| Crystal | Space group | Case | Theory | Remark | Result |
|---|---|---|---|---|---|
| wurtzite gallium nitride | - | F$_{\mathrm{N}}$ defect, neutral charge state, relaxed off-site F, interstitial-vacancy-like configuration | r²SCAN | rough, as an atom is too loosely held to be harmonic | longitudinal spring constant between fluorine and its nearest gallium atom among the neighbors of its relaxed and initial positions 6.5 eV/Å²; F–Ga stretching force constant for the 2nd nearest Ga atom among the neighbors of F and of its initial site 4.7 eV/Å²; longitudinal spring constant between fluorine and its 3rd nearest gallium atom among the neighbors of its relaxed and initial positions 1.2 eV/Å²; longitudinal spring constant between fluorine and its nearest nitrogen atom among the neighbors of its relaxed and initial positions 4.0 eV/Å²; F–N stretching force constant for the 2nd nearest N atom among the neighbors of F and of its initial site 3.8 eV/Å²; F–Ga bond-stretching force constant (4th closest Ga atom among the neighbours of F and of its original site) 1.2 eV/Å² |
| zinc-blende gallium phosphide | F$\bar{4}$3m, No. 216 | F$_{\mathrm{P}}$ defect, neutral charge state, relaxed off-site F, interstitial-vacancy-like configuration | GGA-PBEsol | rough, as an atom is too loosely held to be harmonic | F–Ga stretching force constant for the 2 nearest Ga atoms among the neighbors of F and of its initial site 2.6 eV/Å²; F–Ga stretching force constant for the 3rd to 4th nearest Ga among the neighbors of F and of its initial site 0.0 eV/Å² |